compound	functional	remark	result
reaction C2H4* → 2 CH2* on Ni-terminated δ-Ni2Si(100) (axes b < a < c)	harmonic transition-state theory on optB88-vdW//rev-vdW-DF2	the same calculation in rev-vdW-DF2 missed its lab check on barriers	base-10 logarithm of the forward reaction rate constant in s⁻¹ at 200 °C -6.8; base-10 logarithm of the forward reaction rate constant in s⁻¹ at 300 °C -3.6; base-10 logarithm of the forward reaction rate constant in s⁻¹ at 400 °C -1.2; log10 of the reverse reaction rate per site in s⁻¹ at unit coverages and 300 °C 5.4; log10 of the reactive sticking coefficient at 300 °C -8.5
cyclo[CH(SiCl$_2$)CHCHCHCH](ads) → C5H5(ads) + SiCl$_2$(ads) over Si-terminated NiSi$_2$ (111)	harmonic transition-state theory on optB88-vdW//rev-vdW-DF2	the same calculation in rev-vdW-DF2 missed its lab check on barriers; a much lower path may exist	base-10 logarithm of the forward reaction rate constant in s⁻¹ at 200 °C -1.9; base-10 logarithm of the forward reaction rate constant in s⁻¹ at 300 °C 0.9; base-10 logarithm of the forward reaction rate constant in s⁻¹ at 400 °C 2.9; log10 of the reverse reaction rate per site in s⁻¹ at unit coverages and 300 °C 4.5
reaction TiCpCl3* + SiI3* → TiCpCl2* + SiClI3* on Si-terminated C54-TiSi2(111)	harmonic transition-state theory on optB88-vdW//rev-vdW-DF2	the same calculation in rev-vdW-DF2 missed its lab check on barriers; DFT didn't follow the whole path; further bonds break past the saddle	log10 of the forward reaction rate per site in s⁻¹ at unit coverages and 200 °C 2.7; log10 of the forward reaction rate per site in s⁻¹ at unit coverages and 300 °C 4.3; log10 of the forward reaction rate per site in s⁻¹ at unit coverages and 400 °C 5.4; log10 of the reverse reaction rate per site in s⁻¹ at unit coverages and 300 °C 11.1
cleavage of CHCHCHCCH* into CHCHCH* and CHC* on MnP-type RhSi(011) terminated by Si (axis convention b < a < c)	harmonic transition-state theory on r2SCAN+rVV10//rev-vdW-DF2	the same calculation in rev-vdW-DF2 missed its lab check on barriers	base-10 logarithm of the forward reaction rate constant in s⁻¹ at 200 °C -1.9; base-10 logarithm of the forward reaction rate constant in s⁻¹ at 300 °C 0.8; base-10 logarithm of the forward reaction rate constant in s⁻¹ at 400 °C 2.7; log10 of the reverse reaction rate per site in s⁻¹ at unit coverages and 300 °C 1.0